Q: What does rev-vdW-DF2 give for the cyclo-CH(SiH₂)CHCHCHCH adsorption structure on Ti₅Si₃(0001) with Si/Ti surface termination (remark: this method missed its lab check; the program warned about an electronic state; some starts fell apart, so it may be short-lived)?
A: The formation energy w.r.t. SiH₄(g) + CH₄(g) + H₂(g) is 3.34 eV.

Task: estimate the HSE06 on r2SCAN geometries result for an O atom (bonded to 2 In and 1 Ga; 3.98 Å from the defect) at an O vacancy holding one H (charge +1; as H on metal; the missing O was bonded to 4 In; nearest metals In at 2.2 Å, In at 2.2 Å, In at 2.4 Å, In at 2.6 Å and In at 3.6 Å) in amorphous In-Ga mixed oxide with a molar In-to-Ga ratio of 2:1 (remark: such values missed their lab check; a learned potential made the glass; the sign means little, as η is near 1).
Answer: C_Q (e²qQ/h) of ¹⁷O 4.22 MHz

Task: estimate the r2SCAN+rVV10//rev-vdW-DF2 result for the reaction Ru(CH3)F4* → RuF4* + CH3* on Al/Ru-terminated RuAl(110) (remark: this method puts whole depositions too far uphill; the energy of spin polarization is rev-vdW-DF2's; the slab's lower magnetic state isn't used).
Answer: reaction energy with each species adsorbed separately -0.46 eV

Q: What does B3LYP-D4/C-PCM give for aqueous HF + Zr(OH)₃-OZr(OH)₃ (ZrO₂ cluster model), fourth transition state of Zr-O bond cleavage (4 further explicit waters, etchant at 1 mol/L, a path on which the metal first binds the new group; at this point: Zr-O breaks)?
A: The length of the Zr–O bond to the leaving group is 2.695 angstrom and the imaginary frequency magnitude is 84 cm⁻¹.

Task: estimate the rev-vdW-DF2//r2SCAN+rVV10 result for the etch step (*O)3SiF + HF(g) + HF(g) → (*O)2SiF2 + *OH + HF(g) (HF breaking the Si-O back bond, with a second HF as the proton's relay) on α-quartz SiO2(10-10) with 7.6 vicinal silanols per nm² (1.31 nm² cell) (remark: not checked against measurements; the reference surface relaxed to a lower form).
Answer: energy of co-adsorption of both molecules prior to reaction (exothermic negative) -1.23 eV, relative energy of the separated products (separated reactants = 0) 0.19 eV, reaction energy from separated reactants to separated products at the most favorable site found -0.30 eV and reaction energy from separated reactants to adsorbed products -0.08 eV

Task: estimate the LAK on r2SCAN geometries result for an O atom (bonded to 1 In and 2 Ga; 3.75 Å from the defect) at an O vacancy with one H 3.5 Å away (charge -1; as H on metal; the missing O was bonded to 3 In and 1 Ga; the metals nearest to the vacant site are In at 1.6 Å, In at 1.8 Å, In at 2.2 Å, Zn at 3.5 Å and Ga at 3.6 Å) in amorphous form of InGaZnO₄ (remark: such values missed their lab check; a learned potential made the glass; metals trap two of the electrons, and in HSE06 such forms are almost never as stable as charge +1).
Answer: C_Q (e²qQ/h) of ¹⁷O 5.18 MHz

Task: estimate the HISS result for an arsenic dangling bond with three Ga neighbours plus an added F atom, near the interface of a HfO₂ on GaAs(110) stack (1.1 Å into the GaAs from interface 2, the lower (110) face of GaAs against HfO2) (remark: one site in one model; shallow levels aren't counted; a lower structure may be missing; the passivant doesn't stay bonded at the defect; the defect moves or rebonds away from this site; its depth differs with its charge).
Answer: lowest-energy charge state with the Fermi level at the GaAs valence band edge -1 e and q(EF = E_CBM), GaAs -2 e

Q: What does RPBE on r2SCAN geometries give for lithium diffusion via vacancies in purple plague (AuAl₂) (Fm3̄m) (on Al's site, paired with a vacancy of Al) (remark: the same calculation in r2SCAN missed its lab check)?
A: The diffusion activation energy at constant vacancy concentration is 0.86 eV.

Q: What does HSE06 on r2SCAN geometries give for an O atom (bonded to 2 In and 1 Ga at 1.89 to 2.10 Å) in amorphous phase of In-Ga-Zn-O with 4:1:1 cation stoichiometry (defect-free, quenched sample 6) (remark: such values missed their lab check; a learned potential made the glass)?
A: The C_Q (e²qQ/h) of ¹⁷O is 2.59 MHz.

Q: What does ωB97M-V//r2SCAN+rVV10 give for SiH₂I₂ on an isolated monolayer of WSe₂ (coverage 0.66 per nm², intact) (remark: not checked against measurements)?
A: The adsorbate binding energy Eb (more negative = stronger binding) is -0.55 eV.

Q: What does HISS give for V_Si near the Al₂O₃/4H-SiC(0001) interface (0.8 Å into the 4H-SiC from interface 1, the Si face, (0001), of 4H-SiC against Al2O3, at a site bonded to 3 C + 1 O, Fermi level at the VBM of 4H-SiC, against Si) (remark: one site in one model; includes a wider rearrangement of the stack; a broken-symmetry spin state; not checked against measurements)?
A: The E_f (q = -1) is 10.07 eV.

Q: What does PBE0-D3(BJ)/SMD//B3LYP-D4 give for aqueous peracetic acid–HF oxidation of the Si–Si bond of SiH₂F–SiH₃ as a molecular model of silicon (3 further explicit waters, etchant at 1 mol/L, its parts already together, multistep oxidation) (remark: this method missed its lab check)?
A: The ΔG of the reactant complex vs. separated reactants (25 °C) is 18.6 kJ mol⁻¹, the free energy of the adduct intermediate relative to the isolated reactants at 25 °C is 33.6 kJ mol⁻¹, the relative free energy ΔG of transition state 2 (3 H transfers accompanying Si–O formation and rupture of Si–Si and O–O) at 25 °C with the separated reactants taken as zero is 62.7 kJ mol⁻¹ and the relative free energy of the product complex (PC) at 25 °C, with the sum of the isolated reactants set to zero is -493.0 kJ mol⁻¹.

Task: estimate the harmonic transition-state theory on rev-vdW-DF2 result for the elementary step Al(CH₃)₃* → Al(CH₃)₂* + CH₃* over the Al termination of Al₃Ta(110) in the presence of preadsorbed iodine (5.7 atoms/nm²) (1.4 nm² cell) (remark: this method missed its lab check on clean surfaces' barriers; an adsorbed state may be short-lived; the layer rearranges into a higher form than its reference, and a lower one may exist; only an estimate, as no saddle converged).
Answer: log10 of the site-normalized backward rate constant in s⁻¹ at unit coverages, 300 °C 7.1

Task: estimate the r2SCAN+rVV10//rev-vdW-DF2 result for N₂H₄ adsorbed on Mo(321) already carrying 9.0 CO adsorbates per square nanometre (1.11 nm² cell) (remark: the same calculation in rev-vdW-DF2 missed its lab check on clean surfaces; the layer rearranges into a lower form than its reference; the layer has a lower arrangement that the search missed; the search may have missed a lower arrangement of the layer).
Answer: adsorption energy ΔE_ads (exothermic negative) -2.50 eV

Task: estimate the GGA-PBEsol result for the band of the antisymmetric deformation of GeH3 bonded to Ge (2 modes per cell) at the reacting site after the step GeH4(g) → GeH3* + H* (at two bonded surface atoms (bare Ge and bare Ge)) on H/Si(110) (H-capped everywhere but the reacting site) (1.3 nm² cell) (remark: the product may have lower forms).
Answer: mean harmonic wavenumber weighted by IR intensity 835 cm⁻¹

Task: estimate the ωB97M-V/SMD//B3LYP-D4 result for the second transition state for cleavage of the Si-N bond in the silicon nitride cluster model Si(OH)₃-NH₂ by aqueous HF₂⁻ (2 further explicit waters, etchant at 1 mol/L, associative path; at this point: Si-N breaks).
Answer: Si-N Wiberg bond order (bond to the leaving group) 0.14, q_IAO(central Si) 1.95 e and IAO atomic charge on the departing N atom -0.85 e

Q: What does r2SCAN meta-GGA give for an O atom (bonded to 1 In and 2 Ga; 3.61 Å from the defect) at interstitial H (charge -1; as H on metal; nearest metals In at 1.9 Å, In at 2.0 Å, Ga at 3.2 Å, Ga at 3.2 Å and In at 3.5 Å) in amorphous In-Ga oxide (In:Ga = 1:2) (remark: not checked against measurements; a learned potential made the glass; usually not the lowest form at this charge; includes a lasting rearrangement of the glass; without the cell's charged background, about 0.2 eV higher per unit of positive charge; with the core hole its sign may differ)?
A: The O 1s BE shift (initial state only) vs. mean O BE of the defect-free film is 0.27 eV and the initial-state ΔBE(O 1s) vs. the same atom without the defect is 0.08 eV.

Task: estimate the PBEsol on HSE06 geometries result for the gallium-antimony pair (Ga_Sn–Sb_Sn) in rutile tin dioxide (charge +1, spin 1/2, about Cs symmetry, nucleus: Sb with 6 O at 1.97 to 2.01 Å, part of the defect, 4.88 Å from the atom with the most spin) (remark: the isotropic part lacks core polarization; in a test radical the isotropic part was over 25% off the all-electron value).
Answer: A_iso(¹²¹Sb) -6.56 MHz and anisotropic HFCC A_dip(¹²¹Sb) (with A∥ = A_iso + 2A_dip) 0.13 MHz

Q: What does B2GP-PLYP-D3(BJ)//ωB97X-D3(BJ) give for the gas-phase dissociative electron attachment e⁻ + CoCp(py) → Co(py) + Cp⁻ (py: pyridine) (remark: not checked against measurements)?
A: The thermodynamic threshold energy at 0 K is 2.19 eV.

Q: What does RPBE//rev-vdW-DF2 give for Ir(C2H4)2Cp adsorbed on Ir(211) precovered with 7.7 O per nm² (1.82 nm² cell) (remark: the same calculation in rev-vdW-DF2 missed its lab check on clean surfaces; it binds differently on the clean surface)?
A: The coverage-induced change in adsorption energy from the clean surface (positive if weaker) is 2.12 eV.

Q: What does HSE06-D3(BJ)//r2SCAN+rVV10 give for the etch step (*C)Si(OH)3 + H2O(g) → *CH + Si(OH)4(g) (H2O breaking the last Si-C back bond; once the site has reacted with 2 H2O) on 4H-SiC(0001), with one H on each top Si atom (0.98 nm² cell) (remark: r2SCAN+rVV10 missed its lab check on barriers; on the hexagonally stacked one of this polytype's two terraces)?
A: The barrier height ΔE‡ above the adsorbed pre-reaction complex is 1.65 eV and the transition-state energy relative to the separated reactants is 1.11 eV.

Task: estimate the GGA-PBEsol result for trimolybdenum silicide (Mo₃Si) (Pm3̄n) (Cr3Si-type structure, in tension along [100], other stresses relaxed) (remark: past the first instability in r2SCAN).
Answer: Cauchy stress at 35% tensile strain 40.9 GPa and Cauchy stress at 37.5% tensile strain 40.3 GPa

Task: estimate the ωB97M-V/SMD//B3LYP-D4 result for the silicon nitride wet-etch step in which aqueous F⁻ with NH₄⁺ breaks the Si-N bond of the model cluster Si(OH)₂F-NHSiH₃ (3 further explicit waters, etchant at 1 mol/L, its parts already together, associative path) (remark: this method missed its lab check).
Answer: E_elec(PC) rel. to isolated reactants -99.7 kJ mol⁻¹

Task: estimate the harmonic transition-state theory on r2SCAN+rVV10//rev-vdW-DF2 result for the reaction AlH(EtCp)* → Al(EtCp)* + H* on Al-terminated Ni2Al3(10-11) (remark: the same calculation in rev-vdW-DF2 missed its lab check on barriers).
Answer: log10(k1/s⁻¹), forward step, T = 200 °C 11.2, log10(k1/s⁻¹), forward step, T = 300 °C 11.5, log10(k1/s⁻¹), forward step, T = 400 °C 11.7 and log10 of the site-normalized backward rate constant in s⁻¹ at unit coverages, 300 °C 8.9